At the LAK on r2SCAN geometries level, a Zn atom (bonded to 4 O; 3.79 Å from the defect) at an O vacancy holding one H (charge +1; as H on metal; the missing O was bonded to 1 Ga and 3 Zn; nearest metals Zn at 1.7 Å, Zn at 2.0 Å, Ga at 2.1 Å, Zn at 2.9 Å and Ga at 3.4 Å) in gallium zinc oxide (amorphous, 1 Ga per 1 Zn) (remark: such values missed their lab check; a learned potential made the glass) shows a quadrupole coupling C_Q of ⁶⁷Zn of -22.7 MHz.
At the HSE06 on r2SCAN geometries level, a Zn atom (bonded to 3 O; to 4 O without the defect; 1.94 Å from the defect) at an O vacancy with one H 2.0 Å away (charge -1; as H on metal; the missing O was bonded to 1 In and 3 Zn; the metals nearest to the vacant site are In at 1.6 Å, Zn at 1.9 Å, Zn at 2.1 Å, Zn at 2.6 Å and Zn at 3.3 Å) in amorphous In-Zn oxide (In:Zn = 1:1) (remark: such values missed their lab check; a learned potential made the glass; it may ionize in a larger cell; metals trap two of the electrons, and in HSE06 such forms are almost never as stable as charge +1) shows a quadrupole coupling C_Q of ⁶⁷Zn of -31.5 MHz.
At the r²SCAN level, a Zn atom (bonded to 4 O at 1.91 to 2.03 Å) in amorphous Ga-Zn oxide (Ga:Zn = 1:2) (defect-free, quenched sample 6) (remark: such values missed their lab check; a learned potential made the glass; the sign means little, as η is near 1) shows a quadrupole coupling C_Q of ⁶⁷Zn of -16.5 MHz and a field-gradient asymmetry η of 0.99.
At the HSE06 on r2SCAN geometries level, a Zn atom (bonded to 4 O; 2.92 Å from the defect) at an O vacancy holding one H (charge +1; as H on metal; the missing O was bonded to 2 In, 1 Ga and 1 Zn; nearest metals In at 2.0 Å, In at 2.1 Å, Ga at 2.7 Å, Zn at 2.9 Å and Zn at 3.0 Å) in amorphous In-Ga-Zn-O (In:Ga:Zn = 3:2:1) (remark: such values missed their lab check; a learned potential made the glass) shows a quadrupole coupling C_Q of ⁶⁷Zn of 28.8 MHz.